Calculated properties

NbWIrO₉ (P3), substitutional N impurity at the O site (next to 1 Ir and 1 W), site fraction 1/27 by LDA → DOS within ~0.4 eV of EF 0.339 states/eV per atom